When CoB2O4 [C2/c] is calculated with PBEsol+U (remark: not the ground state), the maximum local spin moment is 2.692 μ_B.
When the Li_Zr defect in cubic barium zirconate (1 of 8 replaced) is calculated with DFT (r2SCAN), the ΔE_sub is 12.07 eV.
When the Hf_Y defect in ZnRu2YLa [Cm, no. 8] (1 of 6 replaced) is calculated with hybrid DFT (HSE06), the ΔE_sub is 0.19 eV.
We ran hybrid DFT (HSE06) on Ni2CaSiAs [I4mm, no. 107] and found that its calculated bandgap energy is 0.00 eV.
We ran PET-OMat-S (machine-learned potential) on ordered In0.8Ga0.2Te0.6Se0.4 [R-3m, no. 166] (remark: without LO-TO splitting) and found that its ω_max(Γ) is 122 cm^-1.
When a (110) film of LaCu2 (about 13 Å thick) is calculated with DFT (PBEsol), the electronic DOS in a window of about ±0.2 eV centered on the Fermi energy is 0.704 states/eV per atom.
We ran hybrid DFT (HSE06) on the Nb_Ir defect in arsenopyrite-type iridium pernitride (with 4.17% niobium) and found that its calculated largest spacing between adjacent energy levels near the Fermi level is 1.042 eV and its calculated occupied-unoccupied gap is 1.042 eV.
When MoNb5C3N3 [P3m1, no. 156] is calculated with DFT (r2SCAN), the electronic DOS in a window of about ±0.4 eV centered on the Fermi energy is 0.366 states/eV per atom.
We ran HISS on a (001)-oriented surface of AgScSe2 [P2_12_12_1, no. 19] (13.1 Å thick layer) and found that its calculated direct gap E_g,dir is 2.229 eV.
When the neutral V_Y defect in YB [R-3m, no. 166] (28 atoms per supercell) is calculated with SG4, the electronic DOS in a window of about ±0.4 eV centered on the Fermi energy is 0.699 states/eV per atom.
We ran DFT (PBEsol) on the Al_Zn defect (site 6 of 8) in ordered ZnS0.375Te0.625 [Pm, no. 6] (1 of 16 replaced) and found that its ΔE_sub is 0.74 eV.
When the neutral H_i defect in FeCaTeO6 [P312, no. 149] (27 atoms per supercell) is calculated with DFT (r2SCAN), the net spin magnetisation per cell is 13 μ_B and the maximum local spin moment is 3.554 μ_B.